Simulation summary

single Si vacancy on Pd-terminated Pd₂Si(112̄0) (Fe₂P type), most stable termination, unreconstructed by RPBE (remark: the same calculation in r2SCAN missed its lab check on pure metals' adatoms; its lowest form is Pd vacancy plus Pd on Si's site; a lower path may exist; this ideal face wouldn't be stable in equilibrium; the crystal distorts easily, so it may depend on the cell) → saddle-point energy relative to the unreconstructed defect (across [001]) 0.99 eV